First-principles data

1. Hg6ZnS2Se5 [R3m, #160]: PET-MAD-S 1.6 (machine-learned potential) lowest Γ-point phonon frequency excluding acoustic modes (imaginary reported as negative) 13.98 1/cm